{"compound": "RhSBr", "space_group": "P3m1", "method": "rev-vdW-DF2", "incompressibility [GPa]": 39}
{"compound": "La3Zn4Si2", "space_group": "P-62m", "method": "HSE06", "incompressibility [GPa]": 66}
{"compound": "TiFe2Ge", "space_group": "Fm-3m", "system": "cell parameters taken from HfFe2Ge", "method": "LDA", "remark": "doubtful: differences from other cells or methods may come from unequal k-meshes, smearings or other settings", "incompressibility [GPa]": 157}
{"compound": "CoIr2Zn", "space_group": "P4mm", "method": "LDA", "remark": "doubtful", "incompressibility [GPa]": 270}
{"compound": "Co5Ge", "space_group": "P-3m1", "method": "MACE-MPA-0 (machine-learned potential)", "remark": "doubtful: the cell is unstable against strain in DFT", "incompressibility [GPa]": 210}
{"compound": "Ni6GaAl5", "space_group": "Cmmm", "method": "PBEsol", "incompressibility [GPa]": 175}
{"compound": "Ag2AuIn", "space_group": "P4/mmm", "system": "cell parameters taken from Ni2AuIn", "method": "r2SCAN", "incompressibility [GPa]": 344}
{"compound": "MnPd3Cu4", "space_group": "Immm", "method": "MACE-MPA-0 (machine-learned potential)", "incompressibility [GPa]": 137}
{"compound": "Nb2NiSb", "space_group": "P21/m", "system": "on the lattice of Nb2NiAs", "method": "r2SCAN", "incompressibility [GPa]": 282}
{"compound": "Hf2TiGeO8", "space_group": "Cmmm", "method": "SG4", "incompressibility [GPa]": 228}
{"compound": "EuAgAl3", "space_group": "I4mm", "method": "PET-OMat-S (machine-learned potential)", "incompressibility [GPa]": 62}
{"compound": "Sc2Ti2O7", "space_group": "Fd-3m", "method": "SevenNet-l3i5 (machine-learned potential)", "incompressibility [GPa]": 195}
{"compound": "GaB4As3P2", "space_group": "R3m", "method": "PET-OMat-S (machine-learned potential)", "incompressibility [GPa]": 115}
{"compound": "YPt2Ni", "space_group": "P4/mmm", "method": "PET-OMat-S (machine-learned potential)", "incompressibility [GPa]": 151}
{"compound": "Na3Ag3Bi2", "space_group": "R-3m", "method": "MACE-MPA-0 (machine-learned potential)", "incompressibility [GPa]": 25}
{"compound": "TiFe4In", "space_group": "F-43m", "method": "PBEsol", "remark": "doubtful", "incompressibility [GPa]": 178}